DFT results

* monoclinic TiS2I2 (C2/m): HSE06+D3 calculated direct band gap 1.806 eV
* orthorhombic ordered Cd0.5Zn0.5S(110) slab (Pmc2_1), 3.4 Å film: HSE06 calculated direct band gap 3.376 eV